Ti2I3Br3 in Pm by HSE06 → computed least direct gap 2.27 eV, computed band gap with spin-orbit coupling 2.23 eV
Ca3Ga2Sb4 in C2/c by HSE06 → computed least direct gap 0.38 eV, computed band gap with spin-orbit coupling 0.19 eV, computed least direct gap with spin-orbit coupling 0.29 eV
AlAg2AsSe4 in I-4 by r2SCAN+rVV10 → computed least direct gap 1.31 eV
Pd2Sr3O5 in Immm by HSE06 → computed least direct gap 1.55 eV, computed band gap with spin-orbit coupling 1.47 eV, computed least direct gap with spin-orbit coupling 1.56 eV
HgLiAs in Fddd by HSE06 → computed least direct gap 1.16 eV, computed band gap with spin-orbit coupling 0.68 eV, computed least direct gap with spin-orbit coupling 1.17 eV
CrTl2Br4 in I4/mmm by HSE06 → computed least direct gap 1.28 eV
RbNa2NpCl6 in R3 by r2SCAN+U → computed least direct gap 2.88 eV, computed band gap with spin-orbit coupling 2.84 eV
Li4AlIrO6 in C2 by HSE06 → computed least direct gap 1.17 eV